Computed values

Hf2TiN [Immm] | DFT-r2SCAN | resistivity temperature coefficient α at 300 K: 0.39 % per K | 77 K resistivity: 4.0 μΩ·cm | resistivity of a 8 nm nanowire along the most favorable of the three axes at 300 K: 25 μΩ·cm | 300 K current-weighted mean free path of conduction electrons: 6.2 nm | τ$_{Drude}$ (300 K): 13 fs | Wiedemann–Franz estimate of κ$_{e}$ at T = 300 K: 26 W m-1 K-1
Ba$_{4}$Nb$_{14}$O$_{23}$ [No. 65] | DFT-PBEsol | resistivity temperature coefficient α at 300 K: 0.41 % per K | 77 K resistivity: 7.0 μΩ·cm | resistivity of a 8 nm nanowire along the most favorable of the three axes at 300 K: 50 μΩ·cm | 300 K current-weighted mean free path of conduction electrons: 6.0 nm | τ$_{Drude}$ (300 K): 15 fs | Wiedemann–Franz estimate of κ$_{e}$ at T = 300 K: 10 W m-1 K-1
Sc3PtZn2 [P-3m1] | PBEsol with spin–orbit coupling | resistivity temperature coefficient α at 300 K: 0.35 % per K | 77 K resistivity: 11 μΩ·cm | resistivity of a 8 nm nanowire along the most favorable of the three axes at 300 K: 64 μΩ·cm | 300 K current-weighted mean free path of conduction electrons: 2.8 nm | τ$_{Drude}$ (300 K): 6.8 fs | Wiedemann–Franz estimate of κ$_{e}$ at T = 300 K: 13 W m-1 K-1
SrYPt$_{2}$As$_{2}$ [No. 194] | PBEsol with spin–orbit coupling | resistivity temperature coefficient α at 300 K: 0.35 % per K | 77 K resistivity: 7.9 μΩ·cm | resistivity of a 8 nm nanowire along the most favorable of the three axes at 300 K: 40 μΩ·cm | 300 K current-weighted mean free path of conduction electrons: 5.4 nm | τ$_{Drude}$ (300 K): 9.2 fs | Wiedemann–Franz estimate of κ$_{e}$ at T = 300 K: 19 W m-1 K-1
PrAuIn [P-62m] | DFT-r2SCAN | resistivity temperature coefficient α at 300 K: 0.34 % per K | 77 K resistivity: 11 μΩ·cm | resistivity of a 8 nm nanowire along the most favorable of the three axes at 300 K: 34 μΩ·cm | 300 K current-weighted mean free path of conduction electrons: 6.1 nm | τ$_{Drude}$ (300 K): 11 fs | Wiedemann–Franz estimate of κ$_{e}$ at T = 300 K: 15 W m-1 K-1
Ag2Au3 [I4/mmm] | DFT-r2SCAN | resistivity temperature coefficient α at 300 K: 0.34 % per K | 77 K resistivity: 0.66 μΩ·cm | resistivity of a 8 nm nanowire along the most favorable of the three axes at 300 K: 11 μΩ·cm | 300 K current-weighted mean free path of conduction electrons: 32 nm | τ$_{Drude}$ (300 K): 22 fs | Wiedemann–Franz estimate of κ$_{e}$ at T = 300 K: 240 W m-1 K-1
β-LiSn | PBEsol with spin–orbit coupling | resistivity temperature coefficient α at 300 K: 0.35 % per K | 77 K resistivity: 4.3 μΩ·cm | resistivity of a 8 nm nanowire along the most favorable of the three axes at 300 K: 45 μΩ·cm | 300 K current-weighted mean free path of conduction electrons: 9.7 nm | τ$_{Drude}$ (300 K): 10 fs | Wiedemann–Franz estimate of κ$_{e}$ at T = 300 K: 33 W m-1 K-1
Ti$_{4}$MoIr$_{3}$ [No. 139] | PBEsol with spin–orbit coupling | resistivity temperature coefficient α at 300 K: 0.37 % per K | 77 K resistivity: 6.1 μΩ·cm | resistivity of a 8 nm nanowire along the most favorable of the three axes at 300 K: 46 μΩ·cm | 300 K current-weighted mean free path of conduction electrons: 4.1 nm | τ$_{Drude}$ (300 K): 9.8 fs | Wiedemann–Franz estimate of κ$_{e}$ at T = 300 K: 19 W m-1 K-1
TmCuAl [No. 189] | DFT-r2SCAN | resistivity temperature coefficient α at 300 K: 0.36 % per K | 77 K resistivity: 4.5 μΩ·cm | resistivity of a 8 nm nanowire along the most favorable of the three axes at 300 K: 29 μΩ·cm | 300 K current-weighted mean free path of conduction electrons: 5.7 nm | τ$_{Drude}$ (300 K): 10 fs | Wiedemann–Franz estimate of κ$_{e}$ at T = 300 K: 27 W m-1 K-1
Hf$_{3}$Se$_{2}$ [No. 139] | PBEsol with spin–orbit coupling | resistivity temperature coefficient α at 300 K: 0.35 % per K | 77 K resistivity: 6.1 μΩ·cm | resistivity of a 8 nm nanowire along the most favorable of the three axes at 300 K: 41 μΩ·cm | 300 K current-weighted mean free path of conduction electrons: 7.9 nm | τ$_{Drude}$ (300 K): 13 fs | Wiedemann–Franz estimate of κ$_{e}$ at T = 300 K: 24 W m-1 K-1
Y5Ru2 [C2/c] | DFT-r2SCAN | resistivity temperature coefficient α at 300 K: 0.35 % per K | 77 K resistivity: 34 μΩ·cm | resistivity of a 8 nm nanowire along the most favorable of the three axes at 300 K: 170 μΩ·cm | 300 K current-weighted mean free path of conduction electrons: 2.1 nm | τ$_{Drude}$ (300 K): 8.4 fs | Wiedemann–Franz estimate of κ$_{e}$ at T = 300 K: 4.2 W m-1 K-1
ScRe$_{2}$ [No. 194] | DFT-r2SCAN | resistivity temperature coefficient α at 300 K: 0.36 % per K | 77 K resistivity: 5.9 μΩ·cm | resistivity of a 8 nm nanowire along the most favorable of the three axes at 300 K: 35 μΩ·cm | 300 K current-weighted mean free path of conduction electrons: 3.9 nm | τ$_{Drude}$ (300 K): 7.1 fs | Wiedemann–Franz estimate of κ$_{e}$ at T = 300 K: 19 W m-1 K-1
NiAs-type PtBi [P63/mmc] | PBEsol with spin–orbit coupling | resistivity temperature coefficient α at 300 K: 0.34 % per K | 77 K resistivity: 3.4 μΩ·cm | resistivity of a 8 nm nanowire along the most favorable of the three axes at 300 K: 25 μΩ·cm | 300 K current-weighted mean free path of conduction electrons: 7.4 nm | τ$_{Drude}$ (300 K): 8.0 fs | Wiedemann–Franz estimate of κ$_{e}$ at T = 300 K: 48 W m-1 K-1
Er$_{2}$Rh$_{3}$Si [No. 166] | DFT-r2SCAN | resistivity temperature coefficient α at 300 K: 0.36 % per K | 77 K resistivity: 4.3 μΩ·cm | resistivity of a 8 nm nanowire along the most favorable of the three axes at 300 K: 21 μΩ·cm | 300 K current-weighted mean free path of conduction electrons: 6.4 nm | τ$_{Drude}$ (300 K): 9.5 fs | Wiedemann–Franz estimate of κ$_{e}$ at T = 300 K: 29 W m-1 K-1
La2Y2Rh3 [I213] | DFT-r2SCAN | resistivity temperature coefficient α at 300 K: 0.34 % per K | 77 K resistivity: 30 μΩ·cm | resistivity of a 8 nm nanowire along the most favorable of the three axes at 300 K: 160 μΩ·cm | 300 K current-weighted mean free path of conduction electrons: 2.3 nm | τ$_{Drude}$ (300 K): 6.3 fs | Wiedemann–Franz estimate of κ$_{e}$ at T = 300 K: 5.6 W m-1 K-1
La2Rh2In [P4/mbm] | DFT-r2SCAN | resistivity temperature coefficient α at 300 K: 0.34 % per K | 77 K resistivity: 30 μΩ·cm | resistivity of a 8 nm nanowire along the most favorable of the three axes at 300 K: 110 μΩ·cm | 300 K current-weighted mean free path of conduction electrons: 2.1 nm | τ$_{Drude}$ (300 K): 4.7 fs | Wiedemann–Franz estimate of κ$_{e}$ at T = 300 K: 5.5 W m-1 K-1